DFT results

amorphous SiN:H containing 20 at.% hydrogen (modeled as Si44N62H26), reaction Si-H + H2O → Si-OH + H2 of one molecule with one Si-H bond, at one 1.48 Å bond picked for a low transition state, with the attacked Si bonded to 1 H and 3 N, and the leaving H to 1 Si, in the product by r2SCAN+rVV10 (remark: the glass is a bond-switching model) → attacked-Si Bader charge 3.14 e, Bader charge of the molecule-derived O -1.51 e